amorphous InGaZnO4 with a low mass density of 4.75 g cm⁻³, Zn atom (bonded to 3 O; 2.56 Å from the defect) at an O vacancy holding two H (charge +2; as one H on metal and a hydroxyl; the missing O was bonded to 1 Ga and 2 Zn; nearest metals Ga at 1.8 Å, Zn at 2.5 Å, Zn at 2.8 Å, In at 3.1 Å and Ga at 3.7 Å) by HSE06 on r2SCAN geometries (remark: such values missed their lab check; a learned potential made the glass) → ⁶⁷Zn C_Q 54.4 MHz
amorphous indium gallium zinc oxide with an atomic ratio of In:Ga:Zn = 1:1:2, Zn atom (with a share of the trapped electrons; neighbours O at 1.97, 2.01 and 2.11 Å; nearest metal Ga at 2.57 Å; 3.63 Å from the defect) at interstitial H (charge -1; as a hydroxyl; nearest metals Zn at 2.4 Å, Zn at 2.5 Å, In at 2.7 Å, Zn at 2.8 Å and Zn at 3.3 Å) by LAK on r2SCAN geometries (remark: such values missed their lab check; a learned potential made the glass; metals trap two of the electrons, and in HSE06 such forms are almost never as stable as charge +1; includes a lasting rearrangement of the glass) → ⁶⁷Zn C_Q -14.8 MHz, EFG asymmetry parameter η 0.86
amorphous gallium zinc oxide with an atomic Ga:Zn ratio of 1:5, Zn atom (bonded to 4 O; 3.68 Å from the defect) at interstitial H (charge -1; as H on metal; nearest metals Zn at 1.6 Å, Zn at 2.7 Å, Zn at 2.8 Å, Zn at 3.0 Å and Zn at 3.2 Å) by LAK on r2SCAN geometries (remark: such values missed their lab check; a learned potential made the glass; usually not the lowest form at this charge; includes a lasting rearrangement of the glass) → ⁶⁷Zn C_Q 21.3 MHz
amorphous indium zinc oxide with an atomic In:Zn ratio of 1:3, Zn atom (bonded to 4 O; to 5 O without the defect; 3.71 Å from the defect) at an O vacancy (charge +2; the missing O was bonded to 1 In and 3 Zn; nearest metals Zn at 2.1 Å, In at 2.2 Å, Zn at 2.3 Å, Zn at 2.4 Å and In at 3.4 Å) by HSE06 on r2SCAN geometries (remark: such values missed their lab check; a learned potential made the glass; includes a lasting rearrangement of the glass) → ⁶⁷Zn C_Q 21.0 MHz
amorphous indium zinc oxide with an atomic In:Zn ratio of 1:1, Zn atom (bonded to 4 O at 1.94 to 2.05 Å), defect-free, quenched sample 2 by r²SCAN (remark: such values missed their lab check; a learned potential made the glass; the sign means little, as η is near 1) → ⁶⁷Zn C_Q -15.9 MHz, EFG asymmetry parameter η 0.93
amorphous indium gallium zinc oxide with an atomic ratio of In:Ga:Zn = 2:1:3, Zn atom (bonded to 3 O; 3.29 Å from the defect) at interstitial H (charge -1; as H on metal; nearest metals In at 1.8 Å, In at 2.5 Å, In at 2.9 Å, In at 3.2 Å and Zn at 3.3 Å) by LAK on r2SCAN geometries (remark: such values missed their lab check; a learned potential made the glass; usually not the lowest form at this charge) → ⁶⁷Zn C_Q 49.7 MHz
amorphous indium gallium zinc oxide with an atomic ratio of In:Ga:Zn = 2:1:1, Zn atom (bonded to 3 O; 3.89 Å from the defect) at an O vacancy (charge 0; the missing O was bonded to 1 In, 1 Ga and 1 Zn; nearest metals Ga at 1.5 Å, In at 1.9 Å, Zn at 2.5 Å, Ga at 3.4 Å and Zn at 3.5 Å) by LAK on r2SCAN geometries (remark: such values missed their lab check; a learned potential made the glass) → ⁶⁷Zn C_Q 52.3 MHz
amorphous indium gallium zinc oxide with an atomic ratio of In:Ga:Zn = 1:1:4, Zn atom (bonded to 5 O at 2.03 to 2.31 Å), defect-free, quenched sample 1 by r²SCAN (remark: such values missed their lab check; a learned potential made the glass) → ⁶⁷Zn C_Q 27.1 MHz, EFG asymmetry parameter η 0.48
amorphous indium gallium zinc oxide with an atomic ratio of In:Ga:Zn = 2:1:2, Zn atom (bonded to 4 O at 1.94 to 2.08 Å), defect-free, quenched sample 4 by LAK on r2SCAN geometries (remark: such values missed their lab check; a learned potential made the glass) → ⁶⁷Zn C_Q -25.2 MHz
amorphous In-Ga-Zn oxide (In:Ga:Zn = 1:2:1), Zn atom (bonded to 4 O; 2.42 Å from the defect) at interstitial H (charge +1; as a hydroxyl; nearest metals Zn at 2.4 Å, Zn at 2.5 Å, Zn at 2.7 Å, Ga at 3.1 Å and Ga at 3.1 Å) by r²SCAN (remark: such values missed their lab check; a learned potential made the glass) → ⁶⁷Zn C_Q -24.1 MHz, EFG asymmetry parameter η 0.46
amorphous indium gallium zinc oxide with an atomic ratio of In:Ga:Zn = 5:1:6, Zn atom (bonded to 4 O; 2.46 Å from the defect) at interstitial H (charge -1; as a hydroxyl; nearest metals Zn at 2.1 Å, In at 2.4 Å, Zn at 2.5 Å, Zn at 2.6 Å and Zn at 2.9 Å) by r²SCAN (remark: such values missed their lab check; a learned potential made the glass; the structure isn't a minimum in HSE06; it may ionize in a larger cell; metals trap two of the electrons, and in HSE06 such forms are almost never as stable as charge +1; includes a lasting rearrangement of the glass) → ⁶⁷Zn C_Q 15.5 MHz, EFG asymmetry parameter η 0.67
amorphous In-Ga-Zn oxide (In:Ga:Zn = 3:1:1), Zn atom (bonded to 5 O; 3.14 Å from the defect) at an O vacancy holding two H (charge +2; as one H on metal and a hydroxyl; the missing O was bonded to 2 In and 2 Zn; nearest metals In at 2.0 Å, Zn at 2.2 Å, In at 2.4 Å, Zn at 2.7 Å and Zn at 3.1 Å) by r²SCAN (remark: such values missed their lab check; a learned potential made the glass) → ⁶⁷Zn C_Q -26.4 MHz, EFG asymmetry parameter η 0.31